With r2SCAN meta-GGA, we obtain for Ti impurity at the Σ7 (321)[1̄11] symmetric tilt grain boundary of face-centered cubic Cu (X_Cu substitutional at the GB, distance to GB plane 0.5 Å, one X atom per 0.96 nm²) (remark: this method missed its lab check) a segregation energy ΔE_seg from a bulk Cu substitutional site (negative if bound) of -0.32 eV.